Calculations on vacancy-assisted diffusion of substitutional Ca on Be sites in wurtzite BeO (space group P6₃mc, No. 186) (path: the lowest for long-range travel within one plane, charge -2) with DFT (r2SCAN) (remark: a rival form or path lies close; not checked against measurements) yield a migration barrier at a hydrostatic volumetric strain of -1.5% of 2.237 eV, a migration barrier at a hydrostatic volumetric strain of +1.5% of 2.162 eV, a migration barrier Em (ε_biaxial = -2%, (001) plane) of 2.170 eV, a migration barrier Em (ε_biaxial = +2%, (001) plane) of 2.225 eV, a migration energy at -1% strain under uniaxial stress along [100], most favorable orientation of 2.131 eV and a migration energy at +1% strain under uniaxial stress along [100], most favorable orientation of 2.170 eV.
Calculations on the gas-phase oxidative addition of PH₃ to RhH(CO)₃ to form RhH₂(PH₂)(CO)₃ with PW6B95-D3(BJ)//ωB97X-D3(BJ) (remark: the same calculation in ωB97M-V missed its lab check on activation energies) yield an enthalpy barrier at 298 K with respect to the free reactants on the singlet potential energy surface of 13.6 kJ mol⁻¹.
With DFT (PBEsol), we obtain for HfO₂ in the orthorhombic Pbcn structure with 6.25% Sn substitution on the cation sublattice (εxx = εyy = -2% referred to the polar phase's (001) plane, this phase's own lowest-energy orientation, one SQS realization, Hf₃₀Sn₂O₆₄) (remark: not checked against measurements) a total energy difference with respect to the Pca2_1 ferroelectric film of 6.6 meV per formula unit.
Calculations on Ba-doped monoclinic Hf₀.₂₅Zr₀.₇₅O₂ (P21/c) with Ba on 3.12% of cation sites and charge-compensating vacancies on 1.56% of O sites (fully relaxed Zr₂₄Hf₇BaO₆₃ supercell, one special quasi-random structure) with r2SCAN+rVV10 yield a Q_Bader(Ba), mean of 1.54 e, a Q_Bader(Zr), mean of 2.68 e, a Q_Bader(Hf), mean of 2.72 e and a Q_Bader(O), mean of -1.35 e.
With DFT (r2SCAN), we obtain for interstitial Zn in TiB2 (space group P6/mmm) (remark: not checked against measurements; may not be converged with the cell's size; it pushes an atom of B off its site) a dissolution energy of Zn, referenced to bulk Zn of 8.92 eV.
With r2SCAN ΔSCF on r2SCAN+rVV10 geometries, we obtain for a C atom (in C2H6Al; bonded to 3 H and Al; one of 2 alike) of the adsorbed product of the step O-H* + AlMe3 → O-AlMe2* + CH4 on (110) surface of GaAs with one OH group bound to each outermost gallium atom and one hydrogen atom to each outermost arsenic atom (surface concentration Γ = 0.74 nm⁻²) (remark: its lab check passed, but had no case like this; the surface is metastable, as it has a lower form; the product may have lower forms) a C 1s BE (vs. E_vac of the adsorbate-free surface, one-point calibration to experiment) of 287.51 eV.
With r2SCAN+rVV10, we obtain for the band of the antisymmetric Si-O stretch of O bonded to C and Si (mixed with the skeletal bend at Si bonded to C, N and two O; one mode per cell) at the reacting site after the step N-H* + Si(nPr)(OMe)3 → N-Si(nPr)(OMe)2* + MeOH on β-Si₃N₄(0001) surface terminated with 6.0 NH₂ and 6.0 NH per nm² (in-plane cell area of 1.5 nm²) (remark: not checked against measurements; the product may have lower forms) an absolute IR intensity A per cell (E-field perpendicular to the surface) of 10 km/mol.
Calculations on an Al atom (in C2H6Al; bonded to 2 C, and to 3 Cu of the surface) of the adsorbed product of the step AlMe3 → AlMe2* + Me* on pristine Cu(111) (surface concentration Γ = 1.14 nm⁻²) with RPBE ΔSCF on r2SCAN+rVV10 geometries (remark: not checked against measurements; the product may have lower forms) yield a core-level Al 2p3/2 binding-energy shift (relative to Al bonded to 3 C in gaseous AlMe3, after adding the adsorbate-free surface's work function) of -2.26 eV.
With ωB97X-D3(BJ), we obtain for the gas-phase abstraction CoCl2 + SiCl3 → CoCl + SiCl4 an entropy of activation at 298 K and 1 bar relative to the separated reactants on the triplet path of -166.1 J/(mol K) and a zero-point vibrational energy (ZPVE) contribution to the enthalpy of activation from the isolated reactants on the triplet surface of 3.7 kJ mol⁻¹.
With PBEsol on r2SCAN geometries, we obtain for W_i in amorphous TiO₂ (electron chemical potential at midgap) (remark: not checked against measurements; a learned potential made the glass) an equilibrium charge state of 6 e.
Calculations on Si (Fd-3m) doped with 1.56 at.% substitutional Mg (7.7×10²⁰ cm⁻³) (neutral dopants in a periodic supercell, undoped r2SCAN lattice parameters, without SOC) with DFT (r2SCAN) (remark: not checked against measurements; its carriers are neither clearly free nor bound) yield an EC(doped) − EC(undoped) with the host cores aligned of 0.068 eV, a spectral weight retained by the conduction band edge of 96 %, an atom-projected weight of Mg at the conduction band edge EC of 0.6 % and a CBM exchange splitting ΔEex (minority − majority) of 0.021 eV.
Calculations on rutile TiO₂–HfO₂ with (101) superlattice ordering (1 and 3 cation planes in turn, stress-free, space group Pc, the ideal rutile cell's axes, single domain at 0 K and fixed strain) with DFT (PBEsol) (remark: the same calculation in r2SCAN+rVV10 missed its lab check; the cell is polar, so this may be a frozen ferroelectric's response; undoped rutile TiO2 comes out much too soft) yield an effective dielectric permittivity across the layers for a field swing of ±1 MV/cm of 36.0, an electric-field-induced polarisation along the stacking direction at 1 MV/cm of 3.10 μC cm⁻² and a capacitive energy density with an electric field of 1 MV/cm across the layers of 1.55 J/cm³.
With r2SCAN+rVV10, we obtain for BF3 adsorbed on chlorinated rutile TiO2(110), with 2.6 terminal Cl and 2.6 bridging Cl per nm² (coverage 0.87 per nm², intact) (remark: not checked against measurements; depends on the slab's thickness) an Ead (negative values indicate attraction to the surface) of -0.89 eV.
With rev-vdW-DF2, we obtain for CNH on Al-terminated ZrAl₃(110) with the ZrAl₃-type (D0₂₃) structure (remark: this method missed its lab check) an E_f [CH₄(g)/NH₃(g)/H₂(g) reference] of 1.96 eV.
Calculations on V_O + H near the interface of a-HfO₂ on a-SiO₂ (2.0 angstroms inside the HfO₂ (amorphous) from interface 1) with HISS (remark: one site in one model; a metastable level in HSE06; the glass itself may hold the carrier; the same calculation in HSE06 missed its lab check) yield a (+1/0) charge transition level above the a-HfO₂ VBM of 5.86 eV.
Calculations on the gas-phase dissociative electron attachment e⁻ + Cr(OAc)3 → Cr(OAc)2 + OAc⁻ with PBE0-D3(BJ)//ωB97X-D3(BJ) (remark: not checked against measurements) yield a thermodynamic energy threshold E_thr at 0 K of 0.34 eV.
With HSE06-D3(BJ)//r2SCAN+rVV10, we obtain for the etch step (*Si)3CH + NF2(g) → (*Si)3C• + NHF2(g) (NF2• taking H) on 4H-SiC(000-1) slab whose top-layer C atoms are each capped with a single H (simulation cell of 0.98 nm²) (remark: this method missed its lab check on barriers; on the hexagonally stacked one of this polytype's two terraces; semilocal DFT tends to lower or remove radicals' barriers) a relative TS energy (separated reactants = 0) of 0.76 eV.
With r2SCAN+rVV10 on rescaled rev-vdW-DF2 geometries, we obtain for subsurface interstitial C in the ferromagnetic Co(0001) slab (C coverage of 2.1 atoms/nm², most favorable site at most 2.15 Å beneath the surface) (remark: the same calculation in rev-vdW-DF2 missed its lab check on pure metals) an absorption energy E_abs (C from gaseous CH₄ minus 2 H₂, negative values exothermic) of 2.59 eV and an energy relative to the adsorbed state C* of 0.06 eV.
With TASK, we obtain for C on O's site with added H near the interface of amorphous HfO2 on amorphous In3GaZn2O8 (0.5 Å into the amorphous In3GaZn2O8 from interface 1) (remark: one site in one model; the glass itself may hold the carrier; the passivant doesn't stay bonded at the defect; includes a wider rearrangement of the stack; the same calculation in HSE06 missed its lab check) a (+3/-1) charge transition level above the a-In₃GaZn₂O₈ VBM of 1.48 eV.
Calculations on an O atom (bonded to 1 In, 1 Ga and 2 Zn; 3.90 Å from the defect) at interstitial H (charge -1; as a hydroxyl; nearest metals Ga at 2.2 Å, Zn at 2.3 Å, In at 2.4 Å, In at 3.0 Å and In at 3.0 Å) in non-crystalline In–Ga–Zn oxide with [In]:[Ga]:[Zn] = 2:1:1 with HSE06 on r2SCAN geometries (remark: such values missed their lab check; a learned potential made the glass; it may ionize in a larger cell; metals trap two of the electrons, and in HSE06 such forms are almost never as stable as charge +1) yield a NQCC C_Q for ¹⁷O of 3.53 MHz.
With optB86b-vdW on r2SCAN geometries, we obtain for dissolved W in TaN (space group P-62m, No. 189) (element-rich limits at μi = μi(pure element) or where a vacancy formation energy reaches zero, other compounds neglected) (remark: not checked against measurements; may not be converged with the cell's size; this route is in doubt) a Q_int (equilibrium, Ta-rich, from the most stable site) of 10.25 eV and a Q_int (equilibrium, N-rich, from the most stable site) of 12.93 eV.
Calculations on the C(O)–Liᵢ pair in low quartz (SiO₂) (total magnetic moment 2 μB for q = +1 and 1 μB for q = 0, metastable configuration at q = 0) with HISS (remark: the pair isn't bound at some charges) yield a mass-weighted structural difference ΔQ = (Σ mi ΔR_i²)^½ between charge states +1 and 0 of 1.86 amu^½ Å and a ΔR_max between charge states +1 and 0 of 0.23 Å.
With rev-vdW-DF2, we obtain for AlI₃(ads) → AlI₂(ads) + I(ads) on Al-terminated Al₃Ti(110) at an I precoverage of 6.4 nm⁻² (in-plane cell area 1.4 nm²) (remark: this method missed its lab check on clean surfaces' barriers; the layer has a lower arrangement that the search missed; the surface itself rearranges; the layer rearranges into a higher form than its reference, and a lower one may exist; only an estimate, as no saddle converged) an apparent activation barrier, referenced to the gas-phase reactant of 1.31 eV and a transition-state destabilization relative to the clean surface, both energies referenced to the gas (positive = less stable) of 3.73 eV.
Calculations on the reaction Hf-O + HBr → Hf-Br + H-O of one molecule with one Hf-O bond in amorphous phase of Hf₂Si₂O₅N₂ (at one 2.02 Å bond picked for a low transition state, with the attacked Hf bonded to 3 O and 2 N, and the leaving O to 1 Si and 1 Hf at an angle of 104° to the bond, at the transition state) with r2SCAN+rVV10 (remark: a learned potential made the glass; the attacked bond doesn't fully break) yield a ν_imag (rest of the glass frozen) of 347 1/cm, a Hf···O separation of the attacked centre and the leaving atom of 2.07 Å, a separation between the Hf under attack and the incoming molecule's Br of 3.04 Å, a Br(molecule)–H(transferred) distance of 1.45 Å and a leaving O–transferred H separation of 1.84 Å.
With r2SCAN+rVV10, we obtain for polar orthorhombic (Pca21) HfO2 with La on 9.38% of the cation sites and V on 9.38% of the cation sites (stress-free, one quasi-random Hf26La3V3O64 cell) (remark: the polar phase is strongly distorted) an effective coordination number around La of 6.8, an average first-shell bond length of La of 2.385 Å, an effective coordination number around Hf of 6.2, an average first-shell bond length of Hf of 2.116 Å, an effective coordination number around V of 4.5 and an average first-shell bond length of V of 1.807 Å.
With CCSD(T)//ωB97X-D3(BJ), we obtain for gaseous SbH2(NEt2) (name: (diethylamido)dihydridoantimony) (remark: not checked against measurements; the ion is at best metastable) an adiabatic ionization energy of 7.46 eV, an adiabatic electron affinity (AEA) of -0.21 eV and a vertical detachment energy of the anion of 0.97 eV.
With DFT (r2SCAN), we obtain for W on Si's site at the perfect 60° dislocation in Si (space group Fd-3m) (Burgers vector 1/2⟨110⟩, line along ⟨110⟩, glide plane (111), core structure: glide set, with a 5/7 ring and its core atoms paired along the line, one defect per 15.4 Å of line) a W nearest-neighbour distance at the dislocation core (q = 0) of 2.42 Å, a Loewdin partial charge of the tungsten atom at the dislocation core, for overall defect charge 0 of 0.22 e, a lowest-energy site to core center distance (q = 0) of 1.7 Å and an excess Voronoi volume, in the undecorated dislocation core, of the lowest-energy site for defect charge 0 of 2.6 %.
With rev-vdW-DF2, we obtain for an ordered monolayer of the carboxylic acid C7HF5O2 (R-COOH → RCOO* + H*, R = pentafluorophenyl, H* on a surface anion) on clean monoclinic WO₃(001) (3.69 molecules/nm², 2 per cell) (remark: this kind of calculation missed its lab check; such tilts were far too large; protons moved, so the layer isn't quite the equation's product) an average chain tilt angle with respect to the surface normal of 24.5 °.
Calculations on an O atom (bonded to 2 In and 2 Zn; 3.40 Å from the defect) at interstitial H (charge -1; as a hydroxyl; nearest metals Zn at 2.3 Å, Zn at 2.4 Å, In at 2.5 Å, Zn at 2.7 Å and Ga at 2.8 Å) in amorphous In-Ga-Zn oxide (In:Ga:Zn = 5:1:3) with HSE06 on r2SCAN geometries (remark: such values missed their lab check; a learned potential made the glass; the structure isn't a minimum in HSE06; it may ionize in a larger cell; metals trap two of the electrons, and in HSE06 such forms are almost never as stable as charge +1; includes a lasting rearrangement of the glass) yield a NQCC C_Q for ¹⁷O of 2.68 MHz.
Calculations on the product complex of the gas-phase oxygen transfer MoBr4 + N2O → MoOBr4 + N2 (on the triplet surface) with PW6B95-D3(BJ)//ωB97X-D3(BJ) (remark: not checked against measurements) yield a H_rel (298 K, separated reactants as zero) of -208.7 kJ mol⁻¹.
Calculations on the elementary step Ir(CH₂CHCH₂)(CO)₃* → Ir(CH₂CHCH₂)(CO)₂* + CO* on Ir(111) at an O precoverage of 7.4 nm⁻² (in-plane cell area 1.61 nm²) with harmonic transition-state theory on optB88-vdW//rev-vdW-DF2 (remark: the same calculation in rev-vdW-DF2 missed its lab check on clean surfaces' barriers; may be too fast, as any rise to the separated fragments isn't counted) yield a log10 γ (reaction probability per gas-phase collision with the surface, no blocking by the layer, 300 °C) of 0.0.
Calculations on polar Pca2₁ HfO₂ containing Gd on 12.5% of cation sites together with compensating O-site vacancies on 3.12% of O sites (εxx = εyy = -2% referred to the polar phase's (001) plane, this phase's own lowest-energy orientation, one SQS realization, Hf₂₈Gd₄O₆₂) with r2SCAN+rVV10 yield an average volume per cation of 33.84 Å³ and a mean of the two in-plane normal stresses (positive in tension) of -2.4 GPa.